Calculations on Mg5S2Se3 [Imm2, No. 44] with DFT (PBEsol) yield an E_form of -1.29 eV atom⁻¹.
With r2SCAN meta-GGA, we obtain for Zr3NbGa2C2 [P3m1, No. 156] an E_form of -0.80 eV atom⁻¹.
With r2SCAN meta-GGA, we obtain for SrLuCuSe2S [Cmc21] an E_form of -1.81 eV atom⁻¹.
Calculations on NaAgS [F-43m] with r2SCAN meta-GGA yield an E_form of -0.69 eV atom⁻¹.
With MACE-MPA-0 (machine-learned potential), we obtain for Ga6N2P3As [P3m1, No. 156] an E_form of -0.23 eV atom⁻¹.
With r2SCAN meta-GGA, we obtain for InSnCu4 [F-43m, No. 216] an E_form of 0.04 eV atom⁻¹.
With BEEF-vdW, we obtain for InAlTe3 [C2/m, No. 12] an E_form of -0.30 eV atom⁻¹.
With r2SCAN+SOC, we obtain for Pb3Ge2Sn [P3m1, No. 156] (remark: doubtful: it relaxed to a cell whose proportions differ from the given one's by over 8%) an E_form of 0.20 eV atom⁻¹.
Calculations on InGa4Sb2P3 [Cm, No. 8] with PET-MAD-S 1.6+D3(BJ) (machine-learned potential) yield an E_form of -0.32 eV atom⁻¹.
With DFT (PBEsol), we obtain for MgCdZn3Se5 [R3m, No. 160] an E_form of -0.74 eV atom⁻¹.
Calculations on ScInGa2N4 [C2/m] with PET-OMat-S+D3(BJ) (machine-learned potential) yield an E_form of -0.54 eV atom⁻¹.
With rSCAN, we obtain for Ag3NbSe2Te2 [Cmm2] (remark: doubtful: it includes the strain energy of another functional's geometry) an E_form of -0.41 eV atom⁻¹.
Calculations on Mg2Pb2SSe3 [P3m1, No. 156] with PBEsol+D3(BJ) (remark: doubtful: it includes the strain energy of another functional's geometry) yield an E_form of -0.71 eV atom⁻¹.
With HSE06 hybrid DFT, we obtain for Ba4AsBr2Cl3 [Imm2, No. 44] an E_form of -2.33 eV atom⁻¹.
Calculations on SnTiS2Se2 [P3m1, No. 156] with rVV10 yield an E_form of -0.79 eV atom⁻¹.
Calculations on HfZr3Al4 [Cm, No. 8] with optB88-vdW (remark: doubtful: it includes the strain energy of another functional's geometry) yield an E_form of -0.46 eV atom⁻¹.